Simulation summary

Crystal & Case & Theory & Remark & Reactive adsorption energy from the gas (negative if exothermic) [eV] \\
\hline
Si(OEt)4 adsorbed on bare monoclinic HfO2(001) & coverage 0.95 per nm², reacted: split into SiC6H15O3 (on Hf and O) and C2H5O (on Hf), 1 Si-O bond opened & r²SCAN+rVV10 & not checked against measurements; the surface is metastable, as it has a lower form; other products may be lower & -4.44 \\
Zr(NMe2)4 adsorbed on GaN(0001), with OH on three in four of the top Ga atoms and H2O on the rest & coverage 0.95 per nm², reacted: ZrC8H26N4 (with H2 from the surface, on O) & r²SCAN+rVV10 & not checked against measurements; the slab has an unscreened polarization field; the surface is metastable, as it has a lower form; other products may be lower & -3.38 \\